First-principles data

| formula | space group | method | result |
|---|---|---|---|
| Ba2Ag3Al | Fmmm | r²SCAN | density of electronic states at ε<sub>F</sub> 0.70 per eV per atom |
| BeP<sub>2</sub> | P2<sub>1</sub>/c | r²SCAN | 3p orbital population per P atom (occupied states) 3.4; phosphorus 3p band centre (filled states only, valence band top at zero) -3.74 eV |
| GdPuBr<sub>6</sub> | C2 | r2SCAN+rVV10 | gadolinium site moment 6.96 Bohr magnetons; plutonium site moment -4.79 Bohr magnetons |
| Sr<sub>8</sub>Ga<sub>2</sub>P | C2/m | r²SCAN | crystal density 3.03 g/cm^3 |
| FePd<sub>15</sub>Cu<sub>4</sub> | P4/mmm | r²SCAN | NN Fe–Pd separation 2.71 angstrom; NN Pd–Cu separation 2.71 angstrom; smallest palladium–palladium separation d<sub>min</sub> 2.71 angstrom |
| Na<sub>2</sub>AgNbS<sub>4</sub> | I-42m | r²SCAN | average volume per atom 21.5 A^3/atom |
| HfPd<sub>6</sub>Au<sub>2</sub> | P4<sub>2</sub>/mnm | r²SCAN | Hf-5d N(E<sub>F</sub>) per eV per Hf atom 0.37; Pd-4d N(E<sub>F</sub>) per eV per Pd atom 0.30; Au-5d N(E<sub>F</sub>) per eV per Au atom 0.10 |
| VRh<sub>3</sub>Ga<sub>2</sub> | P4/mmm | r²SCAN | NN Rh–Ga separation 2.58 angstrom; NN V–Rh separation 2.67 angstrom |
| Sc<sub>6</sub>Mg<sub>5</sub>Bi | Cmmm | r²SCAN | rigidity modulus 24.9 GPa; E-modulus 64.7 GPa; Poisson ratio 0.30; crystal density 3.58 g/cm^3; bulk modulus under hydrostatic loading 54.1 GPa; universal anisotropy 8.6 |
| Sr6Au5Sn | Immm | r²SCAN | Im ε<sub>inter</sub> at ħω = 0.5 eV 45; Im ε<sub>inter</sub> at ħω = 0.75 eV 36; Im ε<sub>inter</sub> at ħω = 1 eV 37; Im ε<sub>inter</sub> at ħω = 1.25 eV 20; Im ε<sub>inter</sub> at ħω = 1.5 eV 13; Im ε<sub>inter</sub> at ħω = 2 eV 5.6 |
| LaMgTl | P-62m | r²SCAN | calculated E<sub>gap</sub> with SO coupling 0.00 eV |
| Ca4PAt5 | C2/m | r2SCAN+rVV10 | E<sub>hull</sub> 12 meV atom⁻¹; crystal density 5.54 g/cm^3; heat of formation with spin-orbit effects included -1.451 eV/atom |
| Yb<sub>2</sub>YSbO<sub>6</sub> | P2<sub>1</sub>/c | r²SCAN | C<sub>abs</sub>/V of a small sphere in water (400–700 nm) 8.1 μm²/μm³; C<sub>abs</sub>/V of a small sphere in water (700–1350 nm) 5.0 μm²/μm³ |
| C<sub>14</sub>H<sub>28</sub>MnN<sub>6</sub>O<sub>4</sub>S<sub>2</sub> | P-1 | r2SCAN+rVV10 | elastic modulus c<sub>11</sub> 25.2 GPa; elastic modulus c<sub>12</sub> 13.5 GPa; elastic modulus c<sub>13</sub> 11.2 GPa; elastic modulus c<sub>22</sub> 19.9 GPa; elastic modulus c<sub>23</sub> 10.7 GPa; elastic modulus c<sub>33</sub> 22.1 GPa |
| SrAlF<sub>5</sub> | P2<sub>1</sub>/c | r2SCAN + SOC | valence-band spin-splitting energy 0.00 meV; valence-band spin-splitting constant 0.00 eV Å; conduction-electron spin splitting 0.00 meV; conduction band spin splitting parameter α<sub>c</sub> 0.00 eV Å |
| Mg<sub>2</sub>ZrPt<sub>3</sub> | P4/mmm | r²SCAN | E<sub>form</sub> -0.95 eV/atom |